- gas-phase dissociative ionization e⁻ + CuCp(SMe2) → Cu(SMe2)⁺ + Cp + 2 e⁻: ωB97M-V//ωB97X-D3(BJ) (remark: not checked against measurements) thermochemical threshold energy at 0 K 8.96 eV